Formula  Space group  Case  Method  Lowest zone-center optical phonon frequency (negative if imaginary) [1/cm]
GeSi10C  P3m1  ε_biax = -0.75% in the (11-20) plane  MACE-MPA-0 (machine-learned potential)  57.89